First-principles data

Within PBEsol+D3(BJ), tetragonal SrMgF4 (strontium magnesium fluoride) (space group P4/mmm) is found to have an electron effective mass m* of 0.51 mₑ.

orthorhombic SnCsClI2 (space group Pmmm) was studied in GGA-PBEsol, where its electron effective mass m* equals 0.78 mₑ.

orthorhombic ordered Mg0.5Zn0.5O (space group Pmc21) was studied in GGA-PBEsol, where its electron effective mass m* equals 0.27 mₑ.

Within PBE+D3(BJ), BaCaNCl (space group R3m) is found to have an electron effective mass m* of 0.74 mₑ.

KNaH2O2 (space group Pm) was studied in GGA-PBE, where its electron effective mass m* equals 0.51 mₑ.

Within r²SCAN, triclinic SnHfCl8 (space group P-1) ((2+2) SL) is found to have an electron effective mass m* of 1.97 mₑ.

BaSrZr2O6 (space group Pmma) (2 + 2 superlattice) was studied in GGA-PBE, where its electron effective mass m* equals 0.52 mₑ.

Within PBEsol+SOC, tetragonal ordered Ga0.5Al0.5P (space group P-4m2) (remark: doubtful) is found to have an electron effective mass m* of 0.43 mₑ.

rhombohedral AlLuYLaO6 (space group R3) ((1+1) SL) was studied in GGA-PBE, where its electron effective mass m* equals 0.56 mₑ.

trigonal Mg2PbHgSe4 (space group P3m1) ((3+3) SL) was studied in MS2 (remark: doubtful: the gap is so narrow that the bands may be inverted), where its electron effective mass m* equals 0.16 mₑ.

Within rev-vdW-DF2, monoclinic W2Mo2SeTe7 (space group Pm) ((2+2) SL) is found to have an electron effective mass m* of 0.54 mₑ.

Within LDA, tetragonal LiKTe (space group P4/nmm) is found to have an electron effective mass m* of 0.23 mₑ.

rhombohedral AlBiO3 (space group R3c) was studied in RPBE, where its electron effective mass m* equals 0.41 mₑ.

Within LDA, monoclinic TiCl4 (titanium(IV) chloride) (space group P2/c) (remark: doubtful) is found to have an electron effective mass m* of 3.90 mₑ.

trigonal GaIn3Se2S2 (space group P3m1) was studied in r2SCAN+D3(BJ), where its electron effective mass m* equals 0.15 mₑ.

Within r2SCAN+D3(BJ), monoclinic ordered Hf0.5Zr0.5Cl4 (space group P2) ((1+1) SL) (remark: doubtful) is found to have an electron effective mass m* of 6.06 mₑ.